DFT results

Q: What does ωB97M-V/C-PCM//B3LYP-D4 with no outer waters and a literature proton hydration energy give for the aqueous acid–base equilibrium [NbOF2(OH)(H2O)2] ⇌ H⁺ + [NbOF2(OH)2(H2O)]⁻ (remark: the same calculation in ωB97M-V/SMD missed its lab check)?
A: The pKa (25 °C) is 2.0.

Q: What does LC-ωPBE-D3(BJ)/SMD//B3LYP-D4 with no outer waters and a literature proton hydration energy give for the reaction [In(NH3)2(H2O)4]³⁺ ⇌ [In(NH3)2(OH)(H2O)3]²⁺ + H⁺ in aqueous solution (remark: the same calculation in ωB97M-V/SMD missed its lab check; the method's mean absolute error on like measurements is 4.1 log units)?
A: The pKa (25 °C) is 2.7.